First-principles data

r2SCAN+rVV10 gives SnSSe in C2/m (remark: doubtful) an average electron effective mass of 0.52 m0.
EAM (force field) gives TaW6 in I4/mmm a lowest zone-center optical phonon frequency (negative if imaginary) of 79.85 cm-1.